Compound & Method & Excess volume per area, ΔV/A [Å] \\
\hline
the asymmetric 27.8° grain boundary (2 -8 7)/(-10 4 1) (Σ13) in fcc Cu & r2SCAN & 0.19 \\